DFT results

Calculations on the gas-phase dissociative electron attachment e⁻ + PH(SiH3) → PH + SiH3⁻ with ωB97M-V//ωB97X-D3(BJ) (remark: not checked against measurements) yield a thermochemical threshold energy at 0 K of 1.44 eV.